r2SCAN run on YSc3Rh4 (R-3m) finished: elastic constant (C11) = 207 GPa, elastic constant (C12) = 107 GPa, elastic constant (C13) = 107 GPa, elastic constant (C33) = 198 GPa, elastic constant (C44) = 53.5 GPa, elastic constant (C14) = 1.8 GPa